Computed values

Task: estimate the r²SCAN result for the Ga_Si-In_Si complex in diamond cubic silicon (lowest-energy structure taken separately for each charge).
Answer: relaxation volume (charge -1, Fermi level at the valence band top) 14.2 Å³, relaxation volume (charge -1, Fermi level at the conduction band bottom) 17.1 Å³, slope of the formation energy with tensile biaxial strain in the (001) plane (charge -1, Fermi level at the valence band top) -109 meV/%, slope of the formation energy with tensile strain under uniaxial stress along [110] (charge -1, Fermi level at the valence band top, minimum over orientations) -79 meV/% and slope of the formation energy with tensile strain under uniaxial stress along [110] (charge -1, Fermi level at the valence band top, maximum over orientations) -23 meV/%